TlSbP2S6 (P2_1) was studied in r2SCAN, static, by perturbation theory, where its static powder d_eff equals 17.19 pm/V and its largest static nonlinear optical coefficient d for parallel polarisations equals 33.12 pm/V. Ga2InN3 (Cc) was studied in r2SCAN+rVV10, where its κ_ph,a (300 K, r2SCAN BTE) equals 72.00 W m⁻¹ K⁻¹, its κ_lat,b (300 K, BTE, r2SCAN) equals 60.95 W m⁻¹ K⁻¹, its κ_L along c at room temperature (r2SCAN-BTE) equals 67.64 W m⁻¹ K⁻¹, its Λ_50 at room temperature (phonon BTE, r2SCAN) equals 281.4 nm, its isotopically pure average lattice thermal conductivity at room temperature (r2SCAN, BTE) equals 70.85 W m⁻¹ K⁻¹ and its fractional four-phonon contribution to the inverse lifetime of heat-carrying phonons at room temperature from Boltzmann transport theory at the r2SCAN level equals 4.0 %. PtZn2O4 (Imma) was studied in r2SCAN meta-GGA, where its modulus of elasticity in shear equals 57 GPa and its Young's modulus E equals 153 GPa. MoV (Fd-3m) was studied in r2SCAN meta-GGA, where its net magnetic moment μ equals 0.00 Bohr magnetons per atom. Within r2SCAN meta-GGA, B2AsP (Pmn2_1) is found to have a crystal density of 4.19 g/cm3, a signed distance to the hull of all other phases (positive above) of 25 meV/atom and an atomization energy per atom of 4.93 eV per atom. Pt4Li3Ge (R-3m) was studied in r2SCAN meta-GGA, where its crystal density equals 13.93 g/cm3, its signed distance to the hull of all other phases (positive above) equals 29 meV/atom, its atomization energy per atom equals 4.54 eV per atom and its DOS(E_F) equals 0.14 per eV per atom. Within r2SCAN meta-GGA, Hf2KCs3O6 (P-1) is found to have a formation energy per atom of -2.70 eV per atom. Ru3HfScDy (P4mm) was studied in DFT (PBEsol), where its modulus of elasticity in shear equals 71 GPa and its Young's modulus E equals 186 GPa. Bi2SnCs5P (P2_1/c) was studied in r2SCAN+rVV10, where its B_0 equals 14 GPa. GaPtCa (Pnma) was studied in r2SCAN meta-GGA, where its net magnetic moment μ equals 0.00 Bohr magnetons per atom. Within r2SCAN meta-GGA, Cd2SrSb2 (Pnma) is found to have a calculated smallest direct band-gap energy E_g,dir of 0.80 eV. Within r2SCAN meta-GGA, a BeOsGe(110) slab (I4mm) is found to have a work function of 4.55 eV. WBO4 (I4_1/amd) (temperature: 300) was studied in r2SCAN+U, where its relative weight of four-phonon processes in the scattering of heat-conducting phonons at room temperature (r2SCAN+U Boltzmann transport) equals 2.8 %, its Λ_50 (r2SCAN+U phonon BTE, 300 K) equals 146.5 nm and its increase in κ_L for isotopically pure versus natural material at room temperature in r2SCAN+U equals 1.5 %. Li3SrNiBi5 (P21/m) was studied in r2SCAN+rVV10, where its V/N equals 25.1 Å³/atom. a CuSb2(111) slab (Fm-3m) was studied in r2SCAN+rVV10, where its work function equals 4.59 eV. Within r2SCAN+D4, Bi2Ga5 (R-3m) is found to have a current spin polarisation (positive for majority spin) of 0.00 %, a Fermi velocity (RMS average) of 10.68 10⁵ m/s, an a-axis plasma frequency of 9.01 eV, a plasma frequency along the b axis of 9.01 eV, a ħω_p,c of 4.16 eV and a ħω_p (minimum over directions) of 4.16 eV.